Calculated properties

Crystal	Symmetry	lab value	Functional	ΔH_f [eV per atom]
MnSO4	Cmcm	formation enthalpy = -254.6 kcal/mol (298 K, evaluated from literature data)	DFT (r2SCAN)	-1.73